{"compound": "Bi₄TeS₅", "space_group": "R3m", "method": "r²SCAN+rVV10", "heat of formation [eV/atom]": -0.39}
{"compound": "Mn₂TiO₅", "space_group": "Cc", "method": "r²SCAN+U", "site magnetic moment (max.) [Bohr magnetons]": 3.40, "magnetic polarization J [T]": 1.11, "E(lowest non-FM order) − E(FM) [meV per magnetic atom]": 6}
{"compound": "Ra₄AcThMo₂O₁₂", "space_group": "Cc", "method": "HSE06 hybrid DFT", "cell volume per atom [Å³ per atom]": 17.1}
{"compound": "YMgFe₂", "space_group": "Pmma", "system": "compare: mixture", "method": "BEEF-vdW against the same mixture relaxed again", "ΔE vs. competing-phase mixture (BEEF-vdW) [meV atom⁻¹]": -3}
{"compound": "ZnGa₂GeP₄", "space_group": "I4̄", "method": "r²SCAN, harmonic", "min. optical phonon freq. at Γ (DFT-r2SCAN, neg. if imag.) [cm⁻¹]": 106, "max. phonon frequency at q = 0 (r2SCAN, without NAC) [cm⁻¹]": 393, "lowest wavenumber of the cell-doubling phonons calculated with r2SCAN (negative if imaginary) [cm⁻¹]": 80, "r2SCAN most negative phonon frequency (0 if no imaginary modes) [cm⁻¹]": 0, "maximum phonon frequency (r2SCAN) [cm⁻¹]": 402, "phonon DOS centroid (r2SCAN) [cm⁻¹]": 248}
{"compound": "HfZr₃W₂Re₆", "space_group": "P3m1", "method": "r2SCAN meta-GGA", "ρ_calc [g cm⁻³]": 15.21, "energy above the lowest-energy combination of other phases [meV atom⁻¹]": 8, "cohesive energy per atom [eV/atom]": 7.40, "electronic density of states at the Fermi level N(E_F) [per eV per atom]": 0.85}
{"compound": "Zr2IrSn", "space_group": "Pnma", "method": "r2SCAN meta-GGA", "heat of formation [eV/atom]": -0.77}
{"compound": "ZnGeSb₂", "space_group": "Pna2₁", "method": "HSE06 hybrid DFT", "calculated minimum direct energy gap [eV]": 0.60, "bandgap calculated with spin–orbit coupling (SOC) [eV]": 0.33}
{"compound": "ZnAlSbSe", "space_group": "R3m", "method": "r²SCAN+rVV10", "shear modulus G [GPa]": 30, "elastic modulus (E) [GPa]": 77}
{"compound": "YPtGe", "space_group": "Pnma", "method": "DFT-LDA", "cell volume per atom [Å³ per atom]": 18.5}
{"compound": "B2S3", "space_group": "Cc", "system": "(11-1) surface", "method": "r2SCAN meta-GGA", "γ_surf [J m-2]": 0.08}
{"compound": "Sr5ZnP4", "space_group": "Pmmn", "system": "no spin", "method": "r2SCAN meta-GGA", "ρ_calc [g cm⁻³]": 3.72, "cohesive energy per atom [eV/atom]": 3.54}